Task: estimate the PBE0-D3(BJ) result for the gas-phase reaction PH2(tBu) + H2O → PH(tBu)(OH) + H2 (remark: not checked against measurements).
Answer: reaction enthalpy at 298 K 13.4 kJ/mol and reaction entropy at 298 K and 1 bar -27 J/(mol K)

Q: What does PBE0-D3(BJ) give for the gas-phase reaction Al(CH3CH(CH2)CH3)2(CH3) → Al(CH3CH(CH2)CH3)(CH3CHCH2)(CH3) + CH3 (remark: not checked against measurements)?
A: The reaction enthalpy at 298 K is 304.2 kJ/mol and the reaction entropy at 298 K and 1 bar is 167 J/(mol K).

Q: What does ωB97M-V//ωB97X-D3(BJ) give for the gas-phase ligand exchange Pt(MeCp)(CH3)3 + SiH3N(CH3)2 → Pt(N(CH3)2)(MeCp)(CH3)2 + SiH3CH3 (remark: not checked against measurements)?
A: The reaction enthalpy at 298 K is 71.3 kJ/mol, the Gibbs energy of reaction at 100 °C and 1 bar is 87.9 kJ/mol, the Gibbs energy of reaction at 200 °C and 1 bar is 91.5 kJ/mol, the Gibbs energy of reaction at 300 °C and 1 bar is 94.8 kJ/mol and the Gibbs energy of reaction at 400 °C and 1 bar is 98.0 kJ/mol.

Task: estimate the CCSD(T)//ωB97X-D3(BJ) result for the gas-phase silylation RhH(CO)4 + Si2H6 → Rh(SiH3)(CO)4 + SiH4 (remark: not checked against measurements).
Answer: reaction enthalpy at 298 K -46.4 kJ/mol

Q: What does ωB97M(2)//PBE0-D3(BJ) give for the gas-phase reaction BCl2(NHiPr) → BHCl2 + HN=CMe2 (remark: not checked against measurements)?
A: The reaction enthalpy at 298 K is 215.3 kJ/mol.

Q: What does PBE0-D3(BJ) give for the gas-phase reaction In(NEt2) → In(NHEt) + C2H4 (remark: not checked against measurements)?
A: The reaction enthalpy at 298 K is 96.6 kJ/mol and the reaction entropy at 298 K and 1 bar is 172 J/(mol K).

Q: What does CCSD(T)//PBE0-D3(BJ) give for the gas-phase reaction Rh(acac)(C2H4)2 + H2 → RhH(C2H4)2 + Hacac (acac: acetylacetonato) (remark: not checked against measurements)?
A: The reaction enthalpy at 298 K is 140.9 kJ/mol.

Q: What does RPBE//PBE0-D3(BJ) give for the gas-phase reaction MoOI2 → MoOI + I (remark: not checked against measurements)?
A: The reaction enthalpy at 298 K is 285.7 kJ/mol.

Task: estimate the ωB97M-V//PBE0-D3(BJ) result for the gas-phase reaction Al(N(CH3)2)2(CH3O) → Al(N(CH3)2)2 + CH3O (remark: not checked against measurements).
Answer: reaction enthalpy at 298 K 483.9 kJ/mol

Q: What does r2SCAN-D4//ωB97X-D3(BJ) give for the gas-phase oxidative addition CoCp(CO) + NH3 → CoH(NH2)Cp(CO) (remark: the same calculation in ωB97M-V missed its lab check on transition metals' reaction enthalpies)?
A: The reaction enthalpy at 298 K is 13.7 kJ/mol.

Task: estimate the PBE0-D3(BJ) result for the gas-phase reaction Ti(NEt2)(OMe)3 → TiH(OMe)3 + EtN=CHMe (remark: not checked against measurements).
Answer: reaction enthalpy at 298 K 174.4 kJ/mol and reaction entropy at 298 K and 1 bar 179 J/(mol K)

Task: estimate the r2SCAN-D4//PBE0-D3(BJ) result for the gas-phase reaction Nb(O)Et3 → Nb(O)HEt2 + C2H4 (remark: not checked against measurements).
Answer: reaction enthalpy at 298 K 120.5 kJ/mol

Task: estimate the r2SCAN-D4//PBE0-D3(BJ) result for the gas-phase reaction CH3CH(CH3)NCCH2 → CH3CHCH2 + CH2CNH (remark: not checked against measurements).
Answer: reaction enthalpy at 298 K 86.4 kJ/mol

Q: What does optB88-vdW//PBE0-D3(BJ) give for the gas-phase reaction BH2N(C(CH3)(NCH3))(CH3) → BH2N(C(CH3)(N))(CH3) + CH3 (remark: not checked against measurements)?
A: The reaction enthalpy at 298 K is 314.8 kJ/mol.

Q: What does PBE0-D3(BJ)//ωB97X-D3(BJ) give for the gas-phase abstraction Rh(cod)Cp + CH3 → Rh(cyclo[CH2CH2CHCHCH2CHCHCH])Cp + CH4 (cod: 1,5-cyclooctadiene) (remark: the same calculation in ωB97M-V missed its lab check on transition metals' reaction enthalpies)?
A: The reaction enthalpy at 298 K is -68.7 kJ/mol.

Task: estimate the PBE0-D3(BJ)//ωB97X-D3(BJ) result for the gas-phase oxidative addition Ru(CO)4 + HCl → RuHCl(CO)4 (remark: the same calculation in ωB97M-V missed its lab check on transition metals' reaction enthalpies).
Answer: reaction enthalpy at 298 K -124.5 kJ/mol

Task: estimate the PBE0-D3(BJ) result for the gas-phase reaction Hdmap → CH3C(CH2)OH + HN(CH3)2 (Hdmap: 1-dimethylamino-2-propanol) (remark: not checked against measurements).
Answer: reaction enthalpy at 298 K 67.8 kJ/mol and reaction entropy at 298 K and 1 bar 180 J/(mol K)

Task: estimate the ωB97M-V//ωB97X-D3(BJ) result for the gas-phase oxidative addition Ru(CO)4 + Si2H6 → Ru(SiH3)2(CO)4 (remark: this method missed its lab check on transition metals' reaction enthalpies).
Answer: reaction enthalpy at 298 K -199.5 kJ/mol, Gibbs energy of reaction at 100 °C and 1 bar -134.5 kJ/mol, Gibbs energy of reaction at 200 °C and 1 bar -116.8 kJ/mol, Gibbs energy of reaction at 300 °C and 1 bar -99.2 kJ/mol and Gibbs energy of reaction at 400 °C and 1 bar -81.7 kJ/mol

Q: What does PW6B95-D3(BJ)//ωB97X-D3(BJ) give for the gas-phase oxidative addition RhCl(CO)2 + NH3 → RhH(NH2)Cl(CO)2 (remark: the same calculation in ωB97M-V missed its lab check on transition metals' reaction enthalpies)?
A: The reaction enthalpy at 298 K is 39.7 kJ/mol.

Task: estimate the ωB97M(2)//PBE0-D3(BJ) result for the gas-phase reaction GaH2(NHMe) → GaH3 + HN=CH2 (remark: not checked against measurements).
Answer: reaction enthalpy at 298 K 161.9 kJ/mol

Q: What does ωB97M-V//ωB97X-D3(BJ) give for the vapor-phase conversion of Al(CH3)2Cl and AlH(CH3)2 into AlH(CH3)Cl and Al(CH3)3 by exchange of ligands (remark: not checked against measurements)?
A: The reaction enthalpy at 298 K is 4.6 kJ/mol, the Gibbs energy of reaction at 100 °C and 1 bar is 6.7 kJ/mol, the Gibbs energy of reaction at 200 °C and 1 bar is 7.3 kJ/mol, the Gibbs energy of reaction at 300 °C and 1 bar is 7.8 kJ/mol and the Gibbs energy of reaction at 400 °C and 1 bar is 8.3 kJ/mol.

Q: What does ωB97M-V//PBE0-D3(BJ) give for the gas-phase reaction Ta(NtBu)(NEt2)3 + H2 → Ta(NtBu)H(NEt2)2 + HNEt2 (remark: not checked against measurements)?
A: The reaction enthalpy at 298 K is 76.7 kJ/mol, the Gibbs energy of reaction at 298 K and 1 bar is 56 kJ/mol, the Gibbs energy of reaction at 500 K and 1 bar is 40 kJ/mol and the Gibbs energy of reaction at 700 K and 1 bar is 25 kJ/mol.

Q: What does ωB97M-V//PBE0-D3(BJ) give for the gas-phase reaction Rh(hfac)(C2H4)2 + H2 → RhH(C2H4)2 + Hhfac (hfac: hexafluoroacetylacetonato) (remark: not checked against measurements)?
A: The reaction enthalpy at 298 K is 152.1 kJ/mol, the Gibbs energy of reaction at 298 K and 1 bar is 125 kJ/mol, the Gibbs energy of reaction at 500 K and 1 bar is 106 kJ/mol and the Gibbs energy of reaction at 700 K and 1 bar is 87 kJ/mol.

Q: What does PBE0-D3(BJ) give for the gas-phase reaction Ir(acac)(CO)2 + NH3 → Ir(NH2)(CO)2 + Hacac (acac: acetylacetonato) (remark: not checked against measurements)?
A: The reaction enthalpy at 298 K is 125.1 kJ/mol and the reaction entropy at 298 K and 1 bar is 53 J/(mol K).